First-principles data

[MACE-MPA-0 (machine-learned potential)] Nb5TaZr2N5 (Pmm2, No. 25), neutral N vacancy (site 4 of 5), 26 atoms per supercell, pure elements as reference: formation energy = 2.64 eV
[DFT-LDA] ringwoodite (Mg2SiO4), neutral Mg vacancy, 56 atoms per supercell, pure elements as reference (remark: doubtful: it includes the strain energy of another functional's geometry): formation energy = 8.25 eV
[DFT (PBE)] anti-CdI2-type Ti2O (10-10) surface, 15.5 Å thick film: average nearest-neighbor distance ⟨dNN⟩ = 2.100 Å, extent of the slab's atomic coordinates along the surface normal = 14.18 Å, shortest interatomic contact = 1.999 Å
[DFT (PBEsol)] ordered CdSe0.5Te0.5 (R3m, No. 160), (0001) biaxial strain ε = -2.4% (a {111} plane of the underlying cubic structure) (remark: doubtful): c = 22.13 Å
[DFT (PBE)] B27 TiSi: volume = 14.9 Å^3/atom
[DFT (PBEsol)] CuLiO2 (100) surface (C2/m, No. 12), 12.5 Å thick film: electron affinity (EA) = 5.83 eV
[DFT (PBE)] ordered Ge0.5Sn0.5O2 (010) surface (Cmmm, No. 65), 13.1 Å thick film: electron affinity (EA) = 6.40 eV
[MACE-MPA-0 (machine-learned potential)] Heusler Ni2MnGe (Fm-3m, No. 225): volume = 12.3 Å^3/atom
[revTPSS] ordered PbTe0.5S0.5 (P4/mmm, No. 123): excess enthalpy over a mechanical mixture of Fm-3m PbTe and Fm-3m PbS = 87.82 meV atom⁻¹
[PBE+D3(BJ)] ordered SrSe0.5S0.5 (110) surface (P4/mmm, No. 123), 12.4 Å thick film (remark: doubtful: it includes the strain energy of another functional's geometry): surface energy = 0.54 J/m^2
[HSE06 hybrid DFT] Ga3PAsSb (010) surface (Imm2, No. 44), 6.1 Å thick film (remark: doubtful): vacuum work function = 4.75 eV
[DFT (PBEsol)] PbIn (010) surface (C2/m, No. 12), 3.4 Å thick film: average nearest-neighbor distance ⟨dNN⟩ = 3.149 Å, extent of the slab's atomic coordinates along the surface normal = 1.400 Å, shortest interatomic contact = 3.142 Å
[DFT (PBEsol)] Zr2GeSiO8 (Pm, No. 6): average nearest-neighbor distance around Zr (CN = 6) = 2.071 Å
[PBE+D3(BJ)] ordered AlSe0.5S0.5 (P3m1, No. 156), 2D sheet, 2-layer-thick film: ionization potential (IP) = 5.80 eV
[PET-MAD-S 1.6 (machine-learned potential)] Ge3Si2C (Imm2, No. 44): volume = 17.6 Å^3/atom
[DFT (PBEsol)] Ga6As5Bi (Cm, No. 8), Ge replacing Ga (site 2 of 6), 1 out of 18 (remark: doubtful: it includes the strain energy of another functional's geometry): ΔE_sub = 0.91 eV